First-principles data

Fe2 Hf1 Se4 in C2/m was studied in r2SCAN+rVV10, where its maximum magnetic moment on an individual atom equals 3.42 μB, its magnetisation μ_0M equals 0.00 T and its energy change from FM to the most stable non-FM ordering equals -63 meV per magnetic atom. Ga2 N4 Ni1 Zr1 in P3m1 was studied in r2SCAN, where its maximum magnetic moment on an individual atom equals 1.48 μB, its magnetisation μ_0M equals 0.00 T, its magnitude of the spin polarization at the Fermi level equals 100 % and its energy change from FM to the most stable non-FM ordering equals -21 meV per magnetic atom. Ir1 La2 Mn1 N4 in P4/mmm was studied in r2SCAN, where its maximum magnetic moment on an individual atom equals 2.90 μB, its magnetisation μ_0M equals 0.00 T, its magnitude of the spin polarization at the Fermi level equals 0.00 % and its energy change from FM to the most stable non-FM ordering equals -209 meV per magnetic atom. CaNiScO4 in Pnma was studied in r2SCAN+U, where its maximum magnetic moment on an individual atom equals 1.87 μB, its magnetisation μ_0M equals 0.00 T and its energy change from FM to the most stable non-FM ordering equals -9 meV per magnetic atom. Cr2 Ir1 Se5 in C2/c was studied in r2SCAN+rVV10, where its maximum magnetic moment on an individual atom equals 2.74 μB, its magnetisation μ_0M equals 0.38 T, its magnitude of the spin polarization at the Fermi level equals 9 % and its energy change from FM to the most stable non-FM ordering equals 31 meV per magnetic atom. Within r2SCAN, FePtSi2 in Pmn21 is found to have a maximum magnetic moment on an individual atom of 1.78 μB, a magnetisation μ_0M of 0.00 T, a magnitude of the spin polarization at the Fermi level of 0.00 % and an energy change from FM to the most stable non-FM ordering of -50 meV per magnetic atom. Within r2SCAN, Fe3CoAl4 in P1 is found to have a maximum magnetic moment on an individual atom of 2.64 μB, a magnetisation μ_0M of 0.00 T and a magnitude of the spin polarization at the Fermi level of 0.00 %. Within HSE06, Cr3 O5 in C2/c is found to have a maximum magnetic moment on an individual atom of 2.33 μB, a magnetisation μ_0M of 0.00 T and an energy change from FM to the most stable non-FM ordering of -9 meV per magnetic atom.